We ran r²SCAN on IrAc2O6 [P2_1/c, no. 14] and found that its magnetization M is 0.00 Bohr magnetons per atom.
We ran r²SCAN+rVV10 on C7H3N2O6Rb [C2/c] and found that its average Bader charge of Rb is 0.90 e, its average Bader charge of C is 0.34 e, its average Bader charge of O is -0.75 e, its average Bader charge of N is 0.38 e and its average Bader charge of H is 0.16 e.
When In5AgLa6 [Cmmm, no. 65] is calculated with r²SCAN, the ρ × λ (worst axis) is 38.6 ×10⁻¹⁶ Ω m².
When PtY8Se3S4 [R-3m, no. 166] is calculated with r²SCAN, the avg. Bader vol. (Y) is 15.5 Å3, the avg. Bader vol. (Pt) is 34.8 Å3, the avg. Bader vol. (Se) is 31.1 Å3 and the avg. Bader vol. (S) is 28.0 Å3.
We ran r²SCAN on BaMg3Rh2 [P6/mmm] and found that its heat of formation is -0.27 eV per atom.
We ran r²SCAN on PdFeV2 [P4/mmm, no. 123] and found that its heat of formation is -0.06 eV per atom.
We ran r²SCAN on Mg2HfNbN4 [P2/m] and found that its Hf 5d orbital occupancy per atom is 2.1, its occupied Hf 5d band center relative to the Fermi level is -5.13 eV, its Nb 4d orbital occupancy per atom is 3.1, its occupied Nb 4d band center relative to the Fermi level is -4.78 eV, its N 2p orbital occupancy per atom is 4.4 and its occupied N 2p band center relative to the Fermi level is -4.55 eV.
When C7H3ClN4 [P2_1/c, no. 14] is calculated with r²SCAN+rVV10, the hole effective mass at 18° from [101] is 1.5 m_0, the b-axis hole effective mass is 3.7 m_0 and the effective mass of holes at 22° to the a-axis is 13 m_0.
We ran r²SCAN+rVV10 on C12H10Cl2Cu2N2 [P2_1/c, no. 14] and found that its heat of formation is -0.09 eV per atom.
We ran r²SCAN on Sn2Mg [Fddd, no. 70] and found that its Sn 5s partial density of states at the Fermi level per eV per Sn atom is 0.079 and its Sn 5p partial density of states at the Fermi level per eV per Sn atom is 0.46.
We ran HSE06 on SrCo2N2 [Ibam] and found that its computed energy gap is 1.48 eV.
We ran r²SCAN on PtAuZn4 [C2/m] and found that its width of the hyperbolic frequency range is 0.00 eV and its average interband ε₂ between 800 and 2500 nm is 30.